DFT results

compound & symmetry & system & method & remark & result \\
\hline
C$_4$H$_{10}$N$_4$O$_2$ & P2$_1$/c, no. 14 & +1.8% shear strain between [010] and [001] & rVV10 & doubtful & electron effective mass 2.98 m_0 \\
Mn2CrGeS6 & R3 & +3% uniaxial strain along [0001] & r2SCAN & - & calculated band-gap energy 0.00 eV \\
V$_4$ZnC$_2$As & P$\bar{6}$m2, no. 187 & -0.75% uniaxial strain along [11-20] & HSE12s & - & volume 11.5 Å3/atom \\
PbMg$_2$Se$_2$Te & Immm, no. 71 & +0.75% uniaxial strain along [001] & HSE06 & - & volume 25.8 Å3/atom \\
MnGeBr$_4$ & C2/m, no. 12 & - & rVV10 & - & G$_{VRH}$ 10.44 GPa; E$_{VRH}$ 27.11 GPa; highest spin moment of any atom 4.511 Bohr magnetons; Poisson's ratio (Hill) 0.298 \\
Si3Bi4 & P-43m & at 2 GPa & PBEsol & - & volume 29.2 Å3/atom \\
Nb$_2$MoS$_4$Se$_2$ & P$\bar{6}$m2, no. 187 & - & rev-vdW-DF2 & - & near-Fermi-level density of states (DOS, window half-width ≈ 0.2 eV) 0.674 states/eV per atom \\
La$_2$FeTe & R$\bar{3}$m, no. 166 & on the lattice of La2GaTe & PBEsol+SOC & - & net magnetic moment μ 0.32 μ_B/atom \\
Ti$_3$Ni$_4$Ge$_2$Si$_2$ & Immm, no. 71 & -2% biaxial strain in the (001) plane & r2SCAN & - & lattice constant a 3.656 Å; unit cell dimension b 6.207 Å; lattice parameter c 12.45 Å; ρ$_{calc}$ 6.819 g/cm^3; ⟨d$_{NN}$⟩ 2.376 Å; minimum first-shell coordination distance d$_{min}$ of Si 2.253 Å \\
BaRu$_2$SiP & I4mm, no. 107 & - & PBEsol & - & bulk modulus B 82 GPa \\
PtNiCu$_3$Al$_5$ & P4mm, no. 99 & - & MS-B86bl & - & near-Fermi-level density of states (DOS, window half-width ≈ 0.2 eV) 0.222 states/eV per atom \\
AuBiS & P1, no. 1 & - & optB88-vdW & doubtful: the cell's symmetry or starting geometry may have kept it from a lower structure & formation energy per atom -0.03 eV atom⁻¹ \\